DFT results

When intermetallic MgAg2Cu (I4/mmm, #139) (+2.4% equibiaxial strain in (110)) is calculated with LDA, the density of states within about 0.2 eV of the Fermi energy is 0.292 states/eV per atom, the average band velocity magnitude at EF is 12.00 10⁵ m/s and the ⟨σ∥⟩ (tension positive) is 4.184 GPa.
We ran PBEsol on CaZn4O5 (C2/m) and found that its bulk elastic modulus is 157 GPa.
When V3CrB8 (P6/mmm) is calculated with HSE06, the average volume per atom is 7.8 Å3/atom.
When lanthanum indium selenide (LaInSe2) (Pmn21, #31) is calculated with LDA, the average volume per atom is 25.4 Å3/atom.
When Rb2Cu2HfS4 (C222) (+3% uniaxial strain along [001]) is calculated with r2SCAN, the softest optical mode frequency at q = 0 (negative if unstable) is 52.48 cm^-1.
We ran LDA on K2Li4LaAcAs4 (C2/m) (remark: doubtful: it includes the strain energy of another functional's geometry) and found that its formation energy is -0.93 eV/atom.
When ordered MoPtSe3.5Te0.5 (P3m1, #156) (cell parameters taken from Zr2Pt2Se7Te) is calculated with PBEsol+DMFT, the largest lasting magnetic moment of any d shell in the paramagnetic regime is 1.546 Bohr magnetons, the maximum short-time (τ = 0) d-shell moment is 2.325 Bohr magnetons and the quasiparticle mass enhancement is 2.483.
When barium gold zinc arsenide (Ba3Au2Zn2As4) (P-3m1, #164) (uniaxially strained by +3% along [1-100]) is calculated with r2SCAN, the lattice parameter a is 4.570 Å, the lattice parameter c is 16.56 Å, the mass density is 6.994 g/cc, the ⟨dNN⟩ is 2.786 Å, the min. As–1NN distance is 2.533 Å and the longest As bond length in the first coordination shell is 2.773 Å.
We ran optPBE-vdW on intermetallic CrMn2Ni (Fm-3m, #225) (+2.4% equibiaxial strain in (001)) (remark: doubtful) and found that its softest optical mode frequency at q = 0 (negative if unstable) is 194.4 cm^-1.
When Mg2La3ScZr2O2 (Fmmm, #69) is calculated with MACE-MPA-0 (machine-learned potential), the ΘD (elastic) is 307.9 K.
We ran PET-OMat-S (machine-learned potential) on yttrium tantalum germanide (YTaGe) (P4/nmm, #129) and found that its Voigt–Reuss–Hill shear modulus is 31.25 GPa, its aggregate Young's modulus Y (VRH) is 84.71 GPa, its C11 is 121.9 GPa, its C12 is 117.6 GPa, its C13 is 58.10 GPa and its C33 is 168.7 GPa.
When intermetallic Nb2TaMo (Cmm2, #35) is calculated with r2SCAN, the mass density is 11.06 g/cc, the ⟨dNN⟩ is 2.750 Å, the lattice parameter a is 3.256 Å, the lattice constant b is 4.715 Å, the lattice parameter c is 9.054 Å and the Ta-site bond length averaged over the 14 nearest neighbours is 3.012 Å.
We ran r2SCAN on hexagonal tungsten silicide (+2% equibiaxial strain in (10-10)) and found that its softest optical mode frequency at q = 0 (negative if unstable) is 147.9 cm^-1.
We ran PBEsol on B4N3P (Cm, #8) and found that its average volume per atom is 7.2 Å3/atom.
We ran EV93 on Mg4GeSe3S2 (Cm, #8) and found that its theoretical smallest valence-to-conduction band gap at the same k-point is 1.420 eV.
We ran SevenNet-l3i5 (machine-learned potential) on MgCdZnMoO6 (R3, #146) and found that its Voigt–Reuss–Hill shear modulus is 52.07 GPa, its aggregate Young's modulus Y (VRH) is 136.9 GPa, its C11 is 224.2 GPa, its C12 is 106.8 GPa, its C13 is 75.49 GPa and its C33 is 166.2 GPa.
We ran GFN1-xTB (tight binding) on SnGe (P3m1) (remark: without LO-TO splitting) and found that its highest-frequency Γ mode without LO–TO splitting is 264 cm^-1.
We ran GW (G0W0 from PBEsol) on VGeSb (I4mm, #107) and found that its theoretical bandgap is 0.00 eV.
We ran LDA (VWN) on calcium magnesium tin oxide (CaMgSn2O6) (R3, #146) (remark: doubtful) and found that its direction-averaged hole mass mh (harmonic mean) is 2.986 m₀.
When K6F4BrCl (C2/m) is calculated with r2SCAN, the CBM effective mass is 0.50 m₀.
We ran HSE06 on Sr2CdSb2 (Cmc21) (-0.5% uniaxial strain along [001]) and found that its theoretical smallest valence-to-conduction band gap at the same k-point is 1.277 eV, its strain energy per atom is 0.068 meV per atom and its uniaxial stress (tension positive) is -0.126 GPa.
We ran r2SCAN on nickel arsenide (Ni5As) (Cmmm, #65) (remark: doubtful) and found that its softest optical mode frequency at q = 0 (negative if unstable) is 140.0 cm^-1.
When Au2CdSiSe2Te2 (C2, #5) is calculated with SevenNet-0+D3(BJ) (machine-learned potential), the Voigt–Reuss–Hill shear modulus is 8.93 GPa, the aggregate Young's modulus Y (VRH) is 25.03 GPa, the Poisson's ratio (Voigt–Reuss–Hill average) is 0.401, the aggregate compressional wave velocity VP is 2.667 km/s, the polycrystalline transverse sound velocity is 1.085 km/s and the ΘD (elastic) is 123.6 K.
When ScSbGa2O6 (Pcc2, #27) is calculated with MACE-MPA-0+D3(BJ) (machine-learned potential), the formation energy is -2.29 eV/atom.